compound & system & method & remark & E^f (q = +1) [eV] \\
\hline
F on O's site in amorphous InGaZnO4 (cooled at 3 K/ps) & at an O site originally bonded to Ga at 1.85 Å, Zn at 1.96 Å, In at 2.16 Å, In at 2.38 Å, Fermi level at the conduction band minimum, against ½F2 and ½O2 & DD-PBE0 & a learned potential made the glass; not checked against measurements; one site in one model & 0.35 \\